Simulation summary

monoclinic C4O2Se4 (space group P21/c), +1.5% biaxial strain in the (010) plane | r²SCAN+D3(BJ) | hole mass (harmonic mean over directions): 3.274 m_e | energy relative to the unstrained cell: 0.987 meV/atom | mean in-plane stress, positive in tension: 0.521 GPa
rhombohedral ordered ZnSe0.8Te0.2 (space group R3m) | PBEsol | hole mass (harmonic mean over directions): 0.240 m_e